DFT results

When Ge at the N position in w-AlN (net spin moment: 3 μB for charge +2, 2 μB for charge +1) is calculated with DD-r²SCAN, the mass-weighted displacement ΔQ between the charge states (+2/+1) is 1.77 amu^½ Å and the largest displacement of an atom between the charge states (+2/+1) is 0.15 Å.

We ran DD-r²SCAN on interstitial Ir in monoclinic HfO2 in P21/c (net spin 0 μB at charge +3 and 1 μB at charge +2) and found that its mass-weighted displacement ΔQ between the charge states (+3/+2) is 4.40 amu^½ Å and its largest displacement of an atom between the charge states (+3/+2) is 0.52 Å.

We ran DD-r²SCAN on P at the Si position paired with an O vacancy defect in quartz (SiO2) in P3_221, #154 (total spin moment of 0 μB in the +3 charge state and 1 μB in the +2 charge state, with a metastable structure in the +2 charge state) (remark: it has rearranged away from the named sites; the pair isn't bound at some charges; an unsure charge correction) and found that its mass-weighted displacement ΔQ between the charge states (+3/+2) is 3.38 amu^½ Å and its largest displacement of an atom between the charge states (+3/+2) is 0.38 Å.

When interstitial Rh in diamond cubic Si in Fd-3m, #227 (net spin moment: 1 μB for charge 0, 0 μB for charge -1) is calculated with HISS, the mass-weighted displacement ΔQ between the charge states (0/-1) is 5.16 amu^½ Å and the largest displacement of an atom between the charge states (0/-1) is 0.49 Å.

When Cd at the Al position in sapphire (Al2O3) (net spin moment: 1 μB for charge 0, 0 μB for charge -1) is calculated with DD-r²SCAN, the mass-weighted displacement ΔQ between the charge states (0/-1) is 1.57 amu^½ Å and the largest displacement of an atom between the charge states (0/-1) is 0.17 Å.

We ran DFT-HSE06 on interstitial oxygen near the interface between amorphous Al2O3 and the underlying amorphous InGaZnO4 (5.3 Å into the amorphous InGaZnO4 from interface 2, bonded to 1 Ga + 1 O + 1 Zn at charge +2, bonded to 1 Ga + 2 In at charge -2) (remark: one site in one model; a metastable level; the glass itself may hold the carrier; this method missed its lab check; includes rebonding) and found that its mass-weighted displacement ΔQ between the charge states (0/-1) is 13.5 amu^½ Å.

When Rh at the Si position in beta-Si3N4 (net spin moment: 0 μB for charge -3, 1 μB for charge -4) is calculated with DFT-r2SCAN (remark: one charge is never the lowest (negative U); the spin is unsure; an unsure charge correction), the mass-weighted displacement ΔQ between the charge states (-3/-4) is 3.11 amu^½ Å and the largest displacement of an atom between the charge states (-3/-4) is 0.25 Å.

When As at the N position paired with a Ga vacancy defect in wurtzite GaN in P6_3mc, #186 (net spin moment: 1 μB for charge -2, 0 μB for charge -3) is calculated with DD-r²SCAN, the mass-weighted displacement ΔQ between the charge states (-2/-3) is 1.81 amu^½ Å and the largest displacement of an atom between the charge states (-2/-3) is 0.18 Å.

When P at the O position in InGaZnO4 in P2/m, #10 (ordered cation arrangement, O site bonded to 3 In and 1 Zn at 2.12 Å on average, net magnetization 1 μB (q = +6), 0 μB (q = +5)) is calculated with DFT-r2SCAN (remark: it has rearranged away from the named sites; one charge is never the lowest (negative U); an unsure charge correction; one charge would lose its carrier to a band), the mass-weighted displacement ΔQ between the charge states (+6/+5) is 4.51 amu^½ Å and the largest displacement of an atom between the charge states (+6/+5) is 0.41 Å.

When interstitial O near the interface of HfO2/SiO2 on Si(001) (0.6 Å into the Si from interface 1, the upper (001) face of Si against SiO2, bonded to 2 Si at charge 0, bonded to 2 Si at charge -2) is calculated with DFT-HSE06 (remark: one site in one model; a metastable level; this method missed its lab check; includes rebonding), the mass-weighted displacement ΔQ between the charge states (-1/-2) is 13.4 amu^½ Å.

When interstitial Mn in zinc-blende Si0.5Ge0.5 (ordered compound, not a random alloy, M_tot(q = +2) = 5 μB, M_tot(q = +1) = 4 μB) is calculated with HISS, the mass-weighted displacement ΔQ between the charge states (+2/+1) is 1.35 amu^½ Å and the largest displacement of an atom between the charge states (+2/+1) is 0.08 Å.

We ran DFT-r2SCAN on interstitial Ag in 4H-SiC (total spin moment of 1 μB in the 0 charge state and 0 μB in the -1 charge state, with a metastable structure in the -1 charge state) (remark: one charge is never the lowest (negative U)) and found that its mass-weighted displacement ΔQ between the charge states (0/-1) is 1.45 amu^½ Å and its largest displacement of an atom between the charge states (0/-1) is 0.11 Å.